Simulation summary

Si(111) with every top Si atom bearing a single H, etch step (*Si)SiH2Cl + HF(g) → *SiH + SiH2ClF(g) (HF breaking the last Si-Si back bond), surface unit cell of 1.15 nm² by transition-state theory on rev-vdW-DF2//r2SCAN+rVV10 (remark: r2SCAN+rVV10 missed its lab check on barriers) => base-10 logarithm of the forward rate per unoccupied site in s⁻¹, from the gas at 1 Torr, 25 °C -17.4, base-10 logarithm of the forward rate per unoccupied site in s⁻¹, from the gas at 1 Torr, 250 °C -8.8, base-10 logarithm of the forward rate per unoccupied site in s⁻¹, from the gas at 1 Torr, 600 °C -4.2, log10 of the rate constant (s⁻¹) from the adsorbed state at 25 °C -11.6, log10 of the rate constant (s⁻¹) from the adsorbed state at 250 °C -1.7